First-principles data

Within r²SCAN+rVV10, As₄Ba₃ [Fdd2] is found to have an average Bader volume of Ba of 29.0 Å³ and an average Bader volume of As of 35.5 Å³.

Within r2SCAN, AgAuTiZr [P4mm] is found to have an average Bader volume of Zr of 17.0 Å³, an average Bader volume of Ti of 14.3 Å³, an average Bader volume of Ag of 19.9 Å³ and an average Bader volume of Au of 22.9 Å³.

Zr3Sn [Pm-3m] was studied in r2SCAN, where its average Bader volume of Zr equals 19.6 Å³ and its average Bader volume of Sn equals 30.5 Å³.

Within r2SCAN, F₆GePd [R3̄] is found to have an average Bader volume of Pd of 14.7 Å³, an average Bader volume of Ge of 5.4 Å³ and an average Bader volume of F of 13.3 Å³.

Within r2SCAN, Mg₃Rh₄Th [R3̄m] is found to have an average Bader volume of Th of 19.5 Å³, an average Bader volume of Mg of 5.5 Å³ and an average Bader volume of Rh of 24.5 Å³.

Fe₄Ga₃V [Fmmm] was studied in r2SCAN, where its average Bader volume of V equals 10.2 Å³, its average Bader volume of Fe equals 12.5 Å³ and its average Bader volume of Ga equals 13.2 Å³.

CaBi2Ta2O9 [C2/m] was studied in r2SCAN, where its average Bader volume of Ca equals 12.0 Å³, its average Bader volume of Bi equals 19.9 Å³, its average Bader volume of Ta equals 8.9 Å³ and its average Bader volume of O equals 13.6 Å³.

InS₂SbSe [P2₁/m] was studied in r²SCAN+rVV10, where its average Bader volume of In equals 18.4 Å³, its average Bader volume of Sb equals 23.8 Å³, its average Bader volume of Se equals 36.7 Å³ and its average Bader volume of S equals 26.2 Å³.

AsHf₃ [C2/c] was studied in r2SCAN, where its average Bader volume of Hf equals 18.7 Å³ and its average Bader volume of As equals 23.5 Å³.

HgNpCl3 [P-1] was studied in r²SCAN+rVV10, where its average Bader volume of Hg equals 37.6 Å³, its average Bader volume of Np equals 21.0 Å³ and its average Bader volume of Cl equals 30.1 Å³.

CCrV [P3m1] was studied in r2SCAN, where its average Bader volume of V equals 9.9 Å³, its average Bader volume of Cr equals 11.1 Å³ and its average Bader volume of C equals 9.7 Å³.

ErGe₂Pt [Immm] was studied in r2SCAN, where its average Bader volume of Er equals 16.0 Å³, its average Bader volume of Pt equals 23.0 Å³ and its average Bader volume of Ge equals 18.5 Å³.

Ba₄Pd [P2/m] was studied in r²SCAN+rVV10, where its average Bader volume of Ba equals 54.1 Å³ and its average Bader volume of Pd equals 46.4 Å³.

Within r2SCAN, Fe₅V₃ [Im3̄m] is found to have an average Bader volume of V of 10.4 Å³ and an average Bader volume of Fe of 13.3 Å³.

Within r²SCAN+rVV10, C₁₄H₁₈Cl₃NO₂S [P2₁] is found to have an average Bader volume of C of 9.2 Å³, an average Bader volume of H of 6.7 Å³, an average Bader volume of O of 15.6 Å³, an average Bader volume of N of 15.8 Å³, an average Bader volume of S of 16.6 Å³ and an average Bader volume of Cl of 28.3 Å³.

Within r2SCAN, GaPt₂SiY [P4/nmm] is found to have an average Bader volume of Y of 15.0 Å³, an average Bader volume of Pt of 24.1 Å³, an average Bader volume of Ga of 14.1 Å³ and an average Bader volume of Si of 11.2 Å³.

Within r2SCAN, Ge₅La₂Mn₃ [Ibam] is found to have an average Bader volume of La of 22.1 Å³, an average Bader volume of Mn of 14.1 Å³ and an average Bader volume of Ge of 21.9 Å³.

Within r²SCAN+U+rVV10, NiO₆S₂ [R3] is found to have an average Bader volume of Ni of 9.5 Å³, an average Bader volume of S of 5.2 Å³ and an average Bader volume of O of 15.4 Å³.

CeMn4S8 [R-3m] was studied in r2SCAN, where its average Bader volume of Ce equals 19.6 Å³, its average Bader volume of Mn equals 9.8 Å³ and its average Bader volume of S equals 27.1 Å³.

hcp terbium metal [P6₃/mmc] was studied in r2SCAN, where its average Bader volume of Tb equals 32.7 Å³.

Within r²SCAN+U, Np₆O₁₈Tl [P1] is found to have an average Bader volume of Tl of 35.6 Å³, an average Bader volume of Np of 14.9 Å³ and an average Bader volume of O of 16.4 Å³.

BaCaMg6 [Amm2] was studied in r2SCAN, where its average Bader volume of Ba equals 32.1 Å³, its average Bader volume of Ca equals 18.4 Å³ and its average Bader volume of Mg equals 31.6 Å³.

BaC₄Mn₃O₁₂ [R32] was studied in r²SCAN+U, where its average Bader volume of Ba equals 22.5 Å³, its average Bader volume of Mn equals 10.3 Å³, its average Bader volume of C equals 3.1 Å³ and its average Bader volume of O equals 14.2 Å³.

Cu₂GdGe₂Lu [P3m1] was studied in r2SCAN, where its average Bader volume of Gd equals 17.7 Å³, its average Bader volume of Lu equals 14.5 Å³, its average Bader volume of Cu equals 16.3 Å³ and its average Bader volume of Ge equals 23.2 Å³.

BiO₄Pd₂ [P1̄] was studied in r2SCAN, where its average Bader volume of Bi equals 18.4 Å³, its average Bader volume of Pd equals 13.8 Å³ and its average Bader volume of O equals 11.1 Å³.

Within r²SCAN+rVV10, Cs₃I₈K₃Sr [R3̄m] is found to have an average Bader volume of Cs of 41.1 Å³, an average Bader volume of K of 23.4 Å³, an average Bader volume of Sr of 20.7 Å³ and an average Bader volume of I of 60.9 Å³.

Within r²SCAN+U, MgCo4(P2O7)4 [P1] is found to have an average Bader volume of Mg of 5.4 Å³, an average Bader volume of Co of 7.3 Å³, an average Bader volume of P of 2.8 Å³ and an average Bader volume of O of 14.4 Å³.

HfK₃S₈Sc₃ [R3̄m] was studied in r2SCAN, where its average Bader volume of K equals 21.1 Å³, its average Bader volume of Sc equals 10.2 Å³, its average Bader volume of Hf equals 12.3 Å³ and its average Bader volume of S equals 31.2 Å³.

Within r²SCAN+rVV10, C₂₄H₃₄O₆ [C2] is found to have an average Bader volume of C of 8.9 Å³, an average Bader volume of H of 6.5 Å³ and an average Bader volume of O of 14.1 Å³.

Within r2SCAN, CuNbSn [Pnma] is found to have an average Bader volume of Nb of 16.7 Å³, an average Bader volume of Cu of 14.4 Å³ and an average Bader volume of Sn of 20.2 Å³.

Within r²SCAN+rVV10, C₁₇H₁₅BrO₂ [P2₁] is found to have an average Bader volume of C of 10.1 Å³, an average Bader volume of H of 6.3 Å³, an average Bader volume of O of 14.8 Å³ and an average Bader volume of Br of 36.5 Å³.

Within r²SCAN+U, Mg14CoMnO16 [Pmmm] is found to have an average Bader volume of Mg of 4.5 Å³, an average Bader volume of Co of 8.8 Å³, an average Bader volume of Mn of 8.9 Å³ and an average Bader volume of O of 13.8 Å³.